Calculated properties

formula, space group, system, functional, remark, result
cubic Au1 Ba2 P1, Fm-3m, "(110) facet, 8.3 Å thick", LDA, -, CBM depth below vacuum 3.06 eV
BaPdZn2, Cmcm, -, GGA-PBEsol, -, density of electronic states g(E) within roughly 0.4 eV on either side of the Fermi level 0.474 states/eV per atom
orthorhombic Al1 B1 In1 P3, Pmn21, "Sn substituting for In, 1/4 substitution", r2SCAN+D3(BJ), doubtful, ΔE_sub 1.17 eV
hexagonal Al1 C2 In1 V4, P-6m2, "(11-20) facet, 5.9 Å thick", r²SCAN, -, surface energy 2.59 J m⁻²
tetragonal Ga1 Mo1 O4, I41md, -, PET-OMat-S (machine-learned potential), -, atomic volume 11.0 Å^3/atom
monoclinic As2 In7 N2 P3, Cm, "Sn substituting for As (site 1 of 2), Sn doping level: 16.7%", HSE, -, theoretical gap between the highest occupied and lowest unoccupied levels 0.000 eV
TiPdSi, Pnma, "Bi substituting for Ti, 1 in 8", r²SCAN, -, a 6.426 Å; b lattice parameter 3.839 Å; cell length c 7.464 Å; mean dopant-site bond length (CN = 15) 3.064 Å; per-atom volume change ΔV/V0 4.200 %
monoclinic As1 Ga1 In3 P1 Sb2, Pm, -, GGA-PBEsol, -, atomic volume 29.1 Å^3/atom